Computed values

Q: What does r2SCAN+U and HSE06 give for MgW$_4$O$_{12}$ in P1 (remark: signs depend on the cell's orientation)?
A: The e$_{11}$ component of the piezoelectric stress tensor is -0.30 C m⁻², the e$_{12}$ component of the piezoelectric stress tensor is 0.18 C m⁻², the e$_{13}$ component of the piezoelectric stress tensor is 0.42 C m⁻², the e$_{14}$ component of the piezoelectric stress tensor is 0.32 C m⁻², the e$_{15}$ component of the piezoelectric stress tensor is -0.13 C m⁻² and the e$_{16}$ component of the piezoelectric stress tensor is -2.48 C m⁻².

Q: What does r2SCAN meta-GGA give for lanthanum calcium oxyborate in Cm (remark: signs depend on the cell's orientation)?
A: The e$_{31}$ component of the piezoelectric stress tensor is 0.39 C m⁻², the e$_{32}$ component of the piezoelectric stress tensor is 0.45 C m⁻², the e$_{33}$ component of the piezoelectric stress tensor is -0.10 C m⁻² and the e$_{35}$ component of the piezoelectric stress tensor is 0.01 C m⁻².

Task: estimate the r2SCAN+rVV10 and r2SCAN result for Sr$_2$MgSbAs in Cmc2$_1$ (remark: signs depend on the cell's orientation).
Answer: e$_{15}$ component of the piezoelectric stress tensor 0.03 C m⁻², e$_{24}$ component of the piezoelectric stress tensor -0.35 C m⁻², e$_{31}$ component of the piezoelectric stress tensor 0.17 C m⁻², e$_{32}$ component of the piezoelectric stress tensor -0.40 C m⁻² and e$_{33}$ component of the piezoelectric stress tensor 0.16 C m⁻²

Q: What does r2SCAN meta-GGA give for Ca$_2$YBiO$_6$ in R3 (remark: signs depend on the cell's orientation)?
A: The e$_{11}$ component of the piezoelectric stress tensor is -0.06 C m⁻², the e$_{14}$ component of the piezoelectric stress tensor is 0.02 C m⁻², the e$_{15}$ component of the piezoelectric stress tensor is 0.37 C m⁻², the e$_{22}$ component of the piezoelectric stress tensor is 0.05 C m⁻², the e$_{31}$ component of the piezoelectric stress tensor is -0.08 C m⁻² and the e$_{33}$ component of the piezoelectric stress tensor is 0.81 C m⁻².

Q: What does r2SCAN meta-GGA give for Be$_2$GeSiN$_4$ in I$\bar{4}$ (remark: signs depend on the cell's orientation)?
A: The e$_{14}$ component of the piezoelectric stress tensor is 0.09 C m⁻², the e$_{15}$ component of the piezoelectric stress tensor is -0.05 C m⁻², the e$_{31}$ component of the piezoelectric stress tensor is -0.05 C m⁻² and the e$_{36}$ component of the piezoelectric stress tensor is 0.02 C m⁻².

Task: estimate the r2SCAN+rVV10 and r2SCAN result for BaSrMgAsP in Cmc21 (remark: signs depend on the cell's orientation).
Answer: e$_{15}$ component of the piezoelectric stress tensor 0.08 C m⁻², e$_{24}$ component of the piezoelectric stress tensor 0.29 C m⁻², e$_{31}$ component of the piezoelectric stress tensor -0.01 C m⁻², e$_{32}$ component of the piezoelectric stress tensor 0.45 C m⁻² and e$_{33}$ component of the piezoelectric stress tensor -0.69 C m⁻²

Q: What does r2SCAN meta-GGA give for lithium triniobate in Cm (remark: signs depend on the cell's orientation)?
A: The e$_{11}$ component of the piezoelectric stress tensor is 0.36 C m⁻², the e$_{12}$ component of the piezoelectric stress tensor is 1.19 C m⁻², the e$_{13}$ component of the piezoelectric stress tensor is -1.05 C m⁻², the e$_{15}$ component of the piezoelectric stress tensor is 0.42 C m⁻², the e$_{24}$ component of the piezoelectric stress tensor is 0.32 C m⁻² and the e$_{26}$ component of the piezoelectric stress tensor is -0.19 C m⁻².

Q: What does r2SCAN+rVV10 and r2SCAN give for TeSe$_2$ in P1 (remark: signs depend on the cell's orientation)?
A: The e$_{21}$ component of the piezoelectric stress tensor is 0.10 C m⁻², the e$_{22}$ component of the piezoelectric stress tensor is 0.02 C m⁻², the e$_{23}$ component of the piezoelectric stress tensor is -0.11 C m⁻², the e$_{24}$ component of the piezoelectric stress tensor is -0.12 C m⁻², the e$_{25}$ component of the piezoelectric stress tensor is 0.01 C m⁻² and the e$_{26}$ component of the piezoelectric stress tensor is 0.06 C m⁻².

Task: estimate the r2SCAN meta-GGA result for CuInSiS$_4$ in I$\bar{4}$ (remark: signs depend on the cell's orientation).
Answer: e$_{14}$ component of the piezoelectric stress tensor 0.15 C m⁻², e$_{15}$ component of the piezoelectric stress tensor 0.08 C m⁻², e$_{31}$ component of the piezoelectric stress tensor 0.15 C m⁻² and e$_{36}$ component of the piezoelectric stress tensor 0.31 C m⁻²

Q: What does r2SCAN+rVV10 and r2SCAN give for barium hexafluoroarsenate in P1 (remark: signs depend on the cell's orientation)?
A: The e$_{31}$ component of the piezoelectric stress tensor is -0.02 C m⁻², the e$_{32}$ component of the piezoelectric stress tensor is 0.01 C m⁻², the e$_{33}$ component of the piezoelectric stress tensor is -0.03 C m⁻², the e$_{34}$ component of the piezoelectric stress tensor is 0.00 C m⁻², the e$_{35}$ component of the piezoelectric stress tensor is 0.03 C m⁻² and the e$_{36}$ component of the piezoelectric stress tensor is 0.00 C m⁻².

Q: What does r2SCAN meta-GGA give for La$_4$O$_4$Se$_2$S in Amm2 (remark: signs depend on the cell's orientation)?
A: The e$_{15}$ component of the piezoelectric stress tensor is 1.11 C m⁻², the e$_{24}$ component of the piezoelectric stress tensor is -0.05 C m⁻², the e$_{31}$ component of the piezoelectric stress tensor is 0.20 C m⁻², the e$_{32}$ component of the piezoelectric stress tensor is -0.08 C m⁻² and the e$_{33}$ component of the piezoelectric stress tensor is 0.07 C m⁻².

Task: estimate the r2SCAN meta-GGA result for Cu$_2$MgSiSe$_2$S$_2$ in Fmm2 (remark: signs depend on the cell's orientation).
Answer: e$_{15}$ component of the piezoelectric stress tensor -0.06 C m⁻², e$_{24}$ component of the piezoelectric stress tensor 0.20 C m⁻², e$_{31}$ component of the piezoelectric stress tensor -0.20 C m⁻², e$_{32}$ component of the piezoelectric stress tensor 0.30 C m⁻² and e$_{33}$ component of the piezoelectric stress tensor 0.20 C m⁻²

Q: What does r2SCAN+U and HSE06 give for BaCoTeO$_6$ in C2 (remark: signs depend on the cell's orientation)?
A: The e$_{34}$ component of the piezoelectric stress tensor is 0.02 C m⁻² and the e$_{36}$ component of the piezoelectric stress tensor is 0.02 C m⁻².

Task: estimate the r2SCAN meta-GGA result for Ag$_3$Cu$_3$P$_2$S$_8$ in P1 (remark: signs depend on the cell's orientation).
Answer: e$_{11}$ component of the piezoelectric stress tensor 0.34 C m⁻², e$_{12}$ component of the piezoelectric stress tensor -0.15 C m⁻², e$_{13}$ component of the piezoelectric stress tensor -0.18 C m⁻², e$_{14}$ component of the piezoelectric stress tensor 0.01 C m⁻², e$_{15}$ component of the piezoelectric stress tensor -0.01 C m⁻² and e$_{16}$ component of the piezoelectric stress tensor -0.01 C m⁻²

Q: What does r2SCAN meta-GGA give for Ga$_3$Al$_2$P$_3$S$_3$ in Pmm2 (remark: signs depend on the cell's orientation)?
A: The e$_{15}$ component of the piezoelectric stress tensor is 0.16 C m⁻², the e$_{24}$ component of the piezoelectric stress tensor is 0.23 C m⁻², the e$_{31}$ component of the piezoelectric stress tensor is 0.02 C m⁻², the e$_{32}$ component of the piezoelectric stress tensor is 0.01 C m⁻² and the e$_{33}$ component of the piezoelectric stress tensor is -0.02 C m⁻².

Task: estimate the r2SCAN meta-GGA result for MgP$_2$ in Pna2$_1$ (remark: signs depend on the cell's orientation).
Answer: e$_{15}$ component of the piezoelectric stress tensor -0.11 C m⁻², e$_{24}$ component of the piezoelectric stress tensor 0.09 C m⁻², e$_{31}$ component of the piezoelectric stress tensor -0.12 C m⁻², e$_{32}$ component of the piezoelectric stress tensor 0.00 C m⁻² and e$_{33}$ component of the piezoelectric stress tensor -0.04 C m⁻²

Task: estimate the r2SCAN+rVV10 and r2SCAN result for Bi4Te3Se3 in Cm (remark: signs depend on the cell's orientation).
Answer: e$_{31}$ component of the piezoelectric stress tensor 0.03 C m⁻², e$_{32}$ component of the piezoelectric stress tensor -0.13 C m⁻², e$_{33}$ component of the piezoelectric stress tensor 0.11 C m⁻² and e$_{35}$ component of the piezoelectric stress tensor 0.07 C m⁻²

Q: What does r2SCAN meta-GGA give for chalcopyrite NaPN2 in I-42d (remark: signs depend on the cell's orientation)?
A: The e$_{14}$ component of the piezoelectric stress tensor is 0.38 C m⁻² and the e$_{36}$ component of the piezoelectric stress tensor is 1.61 C m⁻².

Task: estimate the r2SCAN meta-GGA result for KSmP$_2$S$_6$ in P2$_1$ (remark: signs depend on the cell's orientation).
Answer: e$_{34}$ component of the piezoelectric stress tensor 0.10 C m⁻² and e$_{36}$ component of the piezoelectric stress tensor 0.01 C m⁻²

Task: estimate the r2SCAN+U and HSE06 result for MnInCr$_2$O$_6$ in P1 (remark: signs depend on the cell's orientation).
Answer: e$_{11}$ component of the piezoelectric stress tensor -0.37 C m⁻², e$_{12}$ component of the piezoelectric stress tensor 0.52 C m⁻², e$_{13}$ component of the piezoelectric stress tensor 0.19 C m⁻², e$_{14}$ component of the piezoelectric stress tensor -0.29 C m⁻², e$_{15}$ component of the piezoelectric stress tensor -0.02 C m⁻² and e$_{16}$ component of the piezoelectric stress tensor -0.20 C m⁻²

Q: What does r2SCAN meta-GGA give for BaSrPdF$_6$ in Aea2 (remark: signs depend on the cell's orientation)?
A: The e$_{15}$ component of the piezoelectric stress tensor is -0.08 C m⁻², the e$_{24}$ component of the piezoelectric stress tensor is -0.08 C m⁻², the e$_{31}$ component of the piezoelectric stress tensor is 0.03 C m⁻², the e$_{32}$ component of the piezoelectric stress tensor is 0.03 C m⁻² and the e$_{33}$ component of the piezoelectric stress tensor is 0.00 C m⁻².

Q: What does r2SCAN+rVV10 and r2SCAN give for Cu$_2$BeSiTe$_4$ in I$\bar{4}$2m (remark: signs depend on the cell's orientation)?
A: The e$_{14}$ component of the piezoelectric stress tensor is -0.16 C m⁻² and the e$_{36}$ component of the piezoelectric stress tensor is -0.12 C m⁻².

Task: estimate the r2SCAN meta-GGA result for Ba$_2$HfTiO$_6$ in P4mm (remark: signs depend on the cell's orientation).
Answer: e$_{15}$ component of the piezoelectric stress tensor 0.81 C m⁻², e$_{31}$ component of the piezoelectric stress tensor 0.16 C m⁻² and e$_{33}$ component of the piezoelectric stress tensor 1.98 C m⁻²

Task: estimate the PBEsol+U result for NbHfO4 in No. 109 (remark: signs depend on the cell's orientation).
Answer: e$_{15}$ component of the piezoelectric stress tensor 0.13 C m⁻², e$_{31}$ component of the piezoelectric stress tensor 0.19 C m⁻² and e$_{33}$ component of the piezoelectric stress tensor 0.14 C m⁻²

Task: estimate the r2SCAN+rVV10 and PBEsol+U result for Zn$_4$MnTe$_5$ in I$\bar{4}$ (remark: signs depend on the cell's orientation).
Answer: e$_{14}$ component of the piezoelectric stress tensor -0.03 C m⁻², e$_{15}$ component of the piezoelectric stress tensor -0.03 C m⁻², e$_{31}$ component of the piezoelectric stress tensor -0.02 C m⁻² and e$_{36}$ component of the piezoelectric stress tensor -0.03 C m⁻²

Task: estimate the r2SCAN and HSE06 result for Li$_6$Zr$_6$HCl$_{18}$ in P1 (remark: signs depend on the cell's orientation).
Answer: e$_{11}$ component of the piezoelectric stress tensor -0.05 C m⁻², e$_{12}$ component of the piezoelectric stress tensor 0.06 C m⁻², e$_{13}$ component of the piezoelectric stress tensor -0.07 C m⁻², e$_{14}$ component of the piezoelectric stress tensor 0.02 C m⁻², e$_{15}$ component of the piezoelectric stress tensor -0.04 C m⁻² and e$_{16}$ component of the piezoelectric stress tensor 0.14 C m⁻²

Task: estimate the r2SCAN meta-GGA result for SrGaSbO in P63mc (remark: signs depend on the cell's orientation).
Answer: e$_{15}$ component of the piezoelectric stress tensor 0.41 C m⁻², e$_{31}$ component of the piezoelectric stress tensor 0.11 C m⁻² and e$_{33}$ component of the piezoelectric stress tensor 0.27 C m⁻²

Q: What does r2SCAN+rVV10 and r2SCAN give for WMoTe$_3$Se in P3m1 (remark: signs depend on the cell's orientation)?
A: The e$_{15}$ component of the piezoelectric stress tensor is 0.00 C m⁻², the e$_{22}$ component of the piezoelectric stress tensor is 0.02 C m⁻², the e$_{31}$ component of the piezoelectric stress tensor is 0.00 C m⁻² and the e$_{33}$ component of the piezoelectric stress tensor is 0.00 C m⁻².

Q: What does r2SCAN meta-GGA give for Ag$_2$InBS$_4$ in I$\bar{4}$ (remark: signs depend on the cell's orientation)?
A: The e$_{14}$ component of the piezoelectric stress tensor is 0.45 C m⁻², the e$_{15}$ component of the piezoelectric stress tensor is -0.05 C m⁻², the e$_{31}$ component of the piezoelectric stress tensor is -0.15 C m⁻² and the e$_{36}$ component of the piezoelectric stress tensor is 0.08 C m⁻².

Task: estimate the r2SCAN meta-GGA result for Sr2MgSnO5 in Cmc21 (remark: signs depend on the cell's orientation).
Answer: e$_{15}$ component of the piezoelectric stress tensor 0.15 C m⁻², e$_{24}$ component of the piezoelectric stress tensor 0.12 C m⁻², e$_{31}$ component of the piezoelectric stress tensor 0.29 C m⁻², e$_{32}$ component of the piezoelectric stress tensor 0.48 C m⁻² and e$_{33}$ component of the piezoelectric stress tensor 1.20 C m⁻²

Q: What does r2SCAN+rVV10 and r2SCAN give for Rb2Ga2P2S9 in Pmn21 (remark: signs depend on the cell's orientation)?
A: The e$_{15}$ component of the piezoelectric stress tensor is -0.08 C m⁻², the e$_{24}$ component of the piezoelectric stress tensor is -0.07 C m⁻², the e$_{31}$ component of the piezoelectric stress tensor is -0.03 C m⁻², the e$_{32}$ component of the piezoelectric stress tensor is -0.04 C m⁻² and the e$_{33}$ component of the piezoelectric stress tensor is 0.05 C m⁻².

Q: What does r2SCAN+rVV10 and r2SCAN give for AgIn$_4$GaSe$_8$ in P$\bar{4}$2m (remark: signs depend on the cell's orientation)?
A: The e$_{14}$ component of the piezoelectric stress tensor is -0.23 C m⁻² and the e$_{36}$ component of the piezoelectric stress tensor is -0.31 C m⁻².